Calculated properties

According to r²SCAN+U, Na3MoP2O8 [P-3m1, #164] has an electron mass (in the ab plane) of 2.0 m_e.
According to r²SCAN, Ca3Ta2O8 [C2/c] has an electron mass (at 6° from [10−1]) of 3.8 m_e, an electron mass (along b) of 6.1 m_e and an electron mass (along [101]) of 7.7 m_e.
According to r²SCAN+rVV10, C12H44N4O16P4 [P-1, #2] has an electron mass (at 24° from [11−1]) of 0.89 m_e, an electron mass (at 14° from the normal to the bc plane) of 1.0 m_e and an electron mass (at 10° from c) of 1.2 m_e.
According to r²SCAN+rVV10, SnBi2Tl2O6 [P-3, #147] has an electron mass (in the ab plane) of 0.45 m_e and an electron mass (along c) of 0.68 m_e.
At the r²SCAN+rVV10 level, CeY2S5 [Cmcm] shows an electron mass (along a) of 25 m_e.
According to r²SCAN, YF3 [Cmcm, #63] has an electron mass (along b) of 1.2 m_e, an electron mass (along a) of 1.6 m_e and an electron mass (along c) of 2.3 m_e.
According to r²SCAN+U, V2OF5 [Pc, #7] has an electron mass (normal to the ab plane) of 4.7 m_e, an electron mass (along b) of 16 m_e and an electron mass (along a) of 25 m_e.
At the r²SCAN+rVV10 level, Ag2GeF8 [C2/m, #12] shows an electron mass (along b) of 2.8 m_e, an electron mass (at 9° from c) of 4.3 m_e and an electron mass (at 9° from the normal to the bc plane) of 12 m_e.
At the r²SCAN level, KHgBe2F8 [C2/m] shows an electron mass (along a) of 9.4 m_e and an electron mass (along b) of 16 m_e.
At the r²SCAN+rVV10 level, ThIn2Br6 [C2/c, #15] shows an electron mass (at 7° from c) of 1.3 m_e, an electron mass (along b) of 2.2 m_e and an electron mass (at 7° from the normal to the bc plane) of 6.0 m_e.
At the r²SCAN+U+rVV10 level, CsBe2MnCl8 [P-1] shows an electron mass (at 12° from [110]) of 1.6 m_e, an electron mass (at 14° from [10−1]) of 2.9 m_e and an electron mass (at 27° from the normal to the ac plane) of 9.1 m_e.
According to r²SCAN, FeLa2N3 [C2/c, #15] has an electron mass (at 14° from c) of 0.87 m_e and an electron mass (across that direction) of 0.59 m_e.
According to r²SCAN, HfMg2BiO6 [R3, #146] has an electron mass (in the ab plane) of 0.66 m_e and an electron mass (along c) of 0.93 m_e.
At the r²SCAN level, TaCaBaN3 [Cmcm, #63] shows an electron mass (along c) of 0.39 m_e, an electron mass (along a) of 0.54 m_e and an electron mass (along b) of 0.85 m_e.
At the r²SCAN level, Cu6TaNbS8 [P-4m2] shows an electron mass (in the ab plane) of 1.4 m_e and an electron mass (along c) of 1.2 m_e.
According to r²SCAN+rVV10, C7H5O2Cl [P21] has an electron mass (along a) of 3.2 m_e and an electron mass (along b) of 3.6 m_e.
At the r²SCAN level, CdB5O7F3 [Cmc2_1, #36] shows an electron mass (along b) of 0.95 m_e, an electron mass (along c) of 1.2 m_e and an electron mass (along a) of 1.2 m_e.
At the r²SCAN+rVV10 level, MgLiRbBr4 [P2_1/m, #11] shows an electron mass (at 2° from [101]) of 0.35 m_e, an electron mass (along b) of 0.37 m_e and an electron mass (at 16° from [10−1]) of 0.38 m_e.
At the r²SCAN+rVV10 level, C11H19N3O3 [P1, #1] shows an electron mass (at 7° from [110]) of 3.8 m_e, an electron mass (at 20° from [1−10]) of 4.2 m_e and an electron mass (at 11° from the normal to the ab plane) of 13 m_e.
According to r²SCAN+U, Rh3FeZn2O8 [R-3m, #166] has an electron mass (in the ab plane) of 13 m_e and an electron mass (along c) of 16 m_e.
At the r²SCAN+rVV10 level, BiCa3Sb [Pmmn, #59] shows an electron mass (along c) of 0.38 m_e, an electron mass (along a) of 0.81 m_e and an electron mass (along b) of 4.6 m_e.
According to r²SCAN+rVV10, TlRbCsCl3 [P2_1/m, #11] has an electron mass (along b) of 0.59 m_e and an electron mass (at 18° from the normal to the ab plane) of 36 m_e.
According to r²SCAN+rVV10, C8H8Br2N2O3 [Cc] has an electron mass (at 9° from [10−1]) of 6.1 m_e and an electron mass (at 13° from [101]) of 26 m_e.
According to r²SCAN+U, FeRbAs2O7 [P-1, #2] has an electron mass (at 5° from [011]) of 38 m_e.